According to r2SCAN, Sc2Pt2Al in Immm has a Debye temperature from elastic constants of 290.6 K.